First-principles data

According to ωB97M-V//ωB97X-D3(BJ), the gas-phase MoO2Br2···In(CH3)3 adduct formed prior to ligand exchange to MoO2(CH3)Br and In(CH3)2Br (multiplicity = 1) (remark: not checked against measurements) has a H − H(separated reactants) at 298 K of -25.7 kJ/mol. According to HISS, Cl on O's site in amorphous In-Ga-Zn oxide (In:Ga:Zn = 5:1:3) (at an O site originally bonded to Zn at 1.99 Å, In at 2.05 Å, In at 2.09 Å) (remark: a learned potential made the glass; not checked against measurements; one site in one model; includes a lasting rearrangement of the glass) has an incorporation energy of ½Cl2 into the O vacancy (initial charge 0, final charge +1, Fermi energy at the CBM, negative if exothermic) of -2.20 eV and an incorporation energy of ½Cl2 into the O vacancy (initial charge +2, final charge +1, Fermi energy at the CBM, negative if exothermic) of -3.03 eV. According to r2SCAN+rVV10, the polar Pca2₁ phase of Hf0.75Zr0.25O2 with 12.5 cat.% Sc and compensating vacancies on 3.12% of O sites (fully relaxed, one Hf21Zr7Sc4O62 special quasirandom structure (SQS), single-domain, x_1 along the long axis and x_3 along P, with P referenced to fluorite) (remark: not checked against measurements) has a piezoelectric tensor component e31 of 0.37 C/m², a piezoelectric tensor component e32 of -1.37 C/m², a piezoelectric tensor component e15 of 0.11 C/m² and a piezoelectric tensor component e24 of 0.76 C/m². According to PBEsol on HSE06 geometries, Hg on Ge's site in diamond-cubic Ge [Fd-3m] (at the measured lattice, charge 0, spin 1, about C3v symmetry, nucleus: Ge with 4 Ge at 2.44 to 2.45 Å, 6.24 Å from the atom with the most spin, mean of 3 alike) (remark: the ground state is unsure; probably depends on the cell's size; sensitive to the k-mesh) has a spin density integrated over the atom's Voronoi cell of 0.019 electrons. According to HSE06 ΔSCF on r2SCAN+rVV10 geometries, a surface Hf atom (bonded to 5 F and 3 O; 2.0 Å below the adsorbate-free surface's top heavy atom) beside intact adsorbed SiMe3(OMe) on fluorinated m-HfO2(-111) at a coverage of 18.3 F atoms nm⁻² (surface concentration Γ = 0.76 nm⁻²) (remark: its lab check passed, but had no case like this; the surface is metastable, as it has a lower form; its calibration, in a metal, may not carry over; a bond of the surface opens; less sure for a transition metal in a compound) has a Hf 4f7/2 binding energy (referenced to the vacuum level of the adsorbate-free surface, calibrated to one measured line) of 24.71 eV. According to HISS, a near-interface Si dangling bond backed by three N, Si3N4 on the polar faces of Al0.25Ga0.75N (5.1 Å into the amorphous Si3N4 from interface 2, the N face, (000-1), of Al0.25Ga0.75N against Si3N4, total charge 0, reaction: among the atoms of Si-H + NH3, a step that breaks Si-H, Si-H and N-H and forms Si-H, Si-H and H-N) (remark: one path at one site in one model; a more direct path may be much lower; not checked against measurements) has a forward reaction barrier of 1.81 eV and an E_a,rev of 1.81 eV. According to r2SCAN meta-GGA, vanadium (V, which isn't a vacancy) on Ga's site in beta-Ga2O3 [C2/m] (on the Ga site with 6 O neighbours at a mean 2.00 Å, net spin 1 μB at charge +1 and 2 μB at charge 0) (remark: such barriers missed their lab check, and real ones can be far lower) has an E_b (Marcus), electron capture, q = +1 of 0.02 eV. According to HSE06 hybrid DFT, Gd at the Cd position in ordered Mg0.75Cd0.25Te [P-43m] (alloy with an ordered atomic arrangement) (remark: a further charge may be stable; this method missed its lab check) has a maximum stable charge state of 1 e and a lowest charge state that is stable of 0.00 e. At the LC-ωPBE-D3(BJ)/SMD//B3LYP-D4 level, Zn-Te bond breaking by OH⁻(aq) in ZnTe modeled as a Zn(OH)(H2O)2-TeH cluster (microsolvated by 3 additional H2O, c(etchant) = 1 mol/L, bond hydrolysis) (remark: this method missed its lab check; includes the metal's uptake of water; the metal may hold too few waters) shows a relative Gibbs energy of the pre-reactive complex (25 °C, separated reactants as zero) of -22.5 kJ/mol, a G(TS) − G(separated reactants) at 25 °C for forming Zn-O and breaking Zn-Te of 19.9 kJ/mol and a free energy of the product complex with respect to the isolated reactants at 25 °C of 9.5 kJ/mol. According to r2SCAN+rVV10//rev-vdW-DF2, hydrogen transfer to the surface (SiH3N(CH3)2* → SiH2N(CH3)2* + H*) on Si-terminated C54-TiSi2(111) with an initial F adatom density of 13.2 nm⁻² (surface cell area 1.36 nm²) (remark: the same calculation in rev-vdW-DF2 missed its lab check on clean surfaces' barriers; the surface itself rearranges; the layer rearranges into a lower form than its reference; it may split as it lands; the layer has a lower arrangement that the search missed; the barrier may be too high, as the path starts above the reactants' lowest state; counts from the reactant's rearranged layer; the top may be too high, as its layer is in a higher form than the reactant's; the search may have missed a lower arrangement of the layer; may include a further rebuilding of the surface; the layer is metastable) has a forward barrier E_a,fwd, referenced to the adsorbed reactant of 1.37 eV. At the HSE06 on r2SCAN geometries level, an In atom (neighbours O at 2.06, 2.12, 2.18 and 2.27 Å; nearest metal Zn at 2.75 Å; 2.03 Å from the defect) with the most spin in its sphere at an O vacancy holding one H (charge 0; as H on metal; the missing O was bonded to 2 In and 2 Zn; nearest metals Zn at 1.9 Å, In at 2.0 Å, In at 2.0 Å, Zn at 2.3 Å and Zn at 3.1 Å) in amorphous phase of In-Ga-Zn-O with 5:1:6 cation stoichiometry (remark: not checked against measurements; a learned potential made the glass; it may ionize in a larger cell; this method's Ga and In couplings were 30 to 70% too small in two measured radicals; the isotropic part lacks core polarization; this form is never the stable one in HSE06) shows a ¹¹⁵In hyperfine tensor average (A_xx + A_yy + A_zz)/3 of 2641 MHz, a principal value of A(¹¹⁵In) with the smallest magnitude of 2565 MHz, a principal value of A(¹¹⁵In) with the second-largest magnitude of 2571 MHz and a principal value of A(¹¹⁵In) with the largest magnitude of 2787 MHz. According to RPBE//rev-vdW-DF2, the reaction N2H4* → NH2NH* + H* on Rh(211) precovered with 2.8 CH2CHCH2 per nm² (1.07 nm² cell) (remark: not checked against measurements; the layer rearranges into a higher form than its reference, and a lower one may exist) has a Δ_rE for separately adsorbed species of -0.01 eV.